DFT results

monoclinic Si2CO6 (C2); MACE-MPA-0 (machine-learned potential); bulk modulus 90 GPa
monoclinic Y6ScAlN8 (C2/m), -0.5% biaxial strain in the (001) plane; DFT-PBEsol; lattice constant a 21.73 Å; lattice constant b 3.323 Å; lattice constant c 5.833 Å; density 5.683 g/cm³; mean distance to the nearest neighbour 2.328 Å; shortest distance from N to its first shell of neighbours 2.215 Å